First-principles data

Within r²SCAN, substitutional silver on the gold site in MgScPtAu (F-43m) (1 of 16 replaced) is found to have a substitution energy of 0.85 eV. Within HSE06, a neutral vacancy on the vanadium sublattice (site 1 of 2) in VHfTaC3 (P3m1) (supercell of 48 atoms) is found to have a density of states within about 0.4 eV of the Fermi level of 0.236 states/eV per atom. Within PBEsol, the (11-20) surface of B8 BaO (11.2 Å slab) is found to have a surface energy of 0.60 J/m². Within N12, NdP5 (P2_1/m) (remark: doubtful: the result may owe much to the strain of another method's geometry) is found to have a density of states within about 0.4 eV of the Fermi level of 0.645 states/eV per atom.